First-principles data

Within MACE-MPA-0 (machine-learned potential), orthorhombic Ti2CoNi3Si6 (Amm2) (remark: doubtful: it relaxed to a cell whose proportions differ from the given one's by over 8%) is found to have a bulk modulus of 155 GPa.
Cr2In (I4/mmm) (+5.4% shear strain between [100] and [001]) was studied in PET-MAD-S 1.6 (machine-learned potential), where its energy relative to the unstrained cell equals 6.662 meV/atom and its shear stress equals 3.213 GPa.
trigonal RuCoNiAl6 (P-3m1) (-1% (0001) biaxial strain) was studied in PET-OMat-S (machine-learned potential), where its energy relative to the unstrained cell equals 1.609 meV/atom and its mean in-plane stress, positive in tension equals -1.667 GPa.
orthorhombic ordered NiGe0.5Si0.5 (Pmc21) (-0.5% (010) biaxial strain) was studied in GGA-PBE, where its longest distance from Si to its first shell of neighbours equals 2.763 Å and its strain normal to the (010) plane equals 0.490 %.
monoclinic ordered InP0.25As0.75 (Cm) was studied in GGA-PBEsol, where its formation energy equals -0.19 eV per atom.
α-Si3N4 (P31c) (+1% biaxial strain in the (11-20) plane) was studied in DFT-LDA, where its hole mass (harmonic mean over directions) equals 1.460 m_e.
Within PET-OMat-S (machine-learned potential), orthorhombic Ba3ZrTi2O9 (Pmm2) is found to have a volume of 14.1 Å³ per atom.
rhombohedral Hf2VWMn4 (R-3m) was studied in revPBE, where its density of states within about 0.2 eV of the Fermi level equals 0.554 states/eV per atom, its spin polarisation near the Fermi level equals -35.33 % and its largest spin moment on one atom equals 0.311 μB.
Within SevenNet-l3i5+D3(BJ) (machine-learned potential), BiSbTe2 (P3m1) (-1.2% biaxial strain in the (0001) plane) is found to have an energy relative to the unstrained cell of 1.414 meV/atom and a mean in-plane stress, positive in tension of -0.583 GPa.
Within RPBE+D3, cubic Ca3PbS (Pm-3m) (1 GPa) (remark: doubtful: differences from other cells or methods may come from unequal k-meshes, smearings or other settings) is found to have a bulk modulus of 39 GPa.
Within LDA+U, TiMo2TaSe8 (Pmm2) is found to have a density of states within about 0.4 eV of the Fermi level of 0.437 states/eV per atom.
tetragonal Sr2HfSnO6 (I4/m) was studied in MACE-MPA-0+D3(BJ) (machine-learned potential), where its lowest optical phonon at the zone centre (negative if imaginary) equals -74.30 cm⁻¹.
Within GFN1-xTB (tight binding), tetragonal ordered Ge0.5Si2.5N4 (I-4) (+0.8% (001) biaxial strain) is found to have an energy relative to the unstrained cell of 1.248 meV/atom and a mean in-plane stress, positive in tension of 2.349 GPa.
Within GGA-PBEsol, a nanosheet of In2Te2S (remark: doubtful: it includes the strain energy of another functional's geometry) is found to have a formation energy of -0.23 eV per atom.
Within PET-OMAD-S+D3(BJ) (machine-learned potential), hexagonal MgIn2GeO6 (P-6m2) (6 GPa) is found to have a volume of 11.3 Å³ per atom.
Within GFN1-xTB (tight binding), Al4PAs2Sb (Amm2) is found to have a volume of 22.4 Å³ per atom.